Ni5In (Cmmm), (100) surface, 5.5 Å film | HSE06 | magnetization M 0.68 μB per atom
SrSnS2 (Cm), (010) slab, 8.8 Å thick | LDA | electron affinity χ 3.09 eV
NaSrCuF6 (P312), Cu_i^×, calculated in a cell of 27 atoms | PBEsol | theoretical largest spacing between adjacent energy levels near the Fermi level 3.000 eV | theoretical energy gap between occupied and unoccupied states 0.000 eV
Ca2Ir2GaAl (C2/c), (001) slab, 8.3 Å thick | SG4 | vacuum work function 3.44 eV
Hf3Si2 (P4/mbm) | AM05 | density of states within about 0.4 eV of the Fermi energy 0.665 states/eV per atom
D022 NbPd3 (I4/mmm), Ge substituting for Pd (site 1 of 2), 6.67% Ge | HSE06 | density of states within about 0.4 eV of the Fermi energy 0.419 states/eV per atom
Sc3Rh (Pnma), Lu_Sc (12-fold site), 1 out of 24 | MACE-MPA-0 (machine-learned potential) | substitutional energy 0.06 eV
Ga2SSeTe (Cm), (010) slab, 5.8 Å thick | HISS | theoretical E_gap 2.92 eV
HfTiCr6C4N4 (P-1) | r2SCAN | formation enthalpy -0.39 eV atom⁻¹
Mg2Hg2STe3 (Pm) | LDA (remark: doubtful: it includes the strain energy of another functional's geometry) | formation energy referenced to the R3m phases of Mg4STe3 and Hg4STe3 6.566 meV/atom
Ca3Mg2Al7 (C2/m), (100) slab, 9.2 Å thick | HSE06 | vacuum work function 3.42 eV
Zn2Hg3Se2Te3 (Cm) | HSE06 (remark: doubtful: it includes the strain energy of another functional's geometry) | formation energy referenced to the Imm2 phases of Zn5Se2Te3 and Hg5Se2Te3 5.604 meV/atom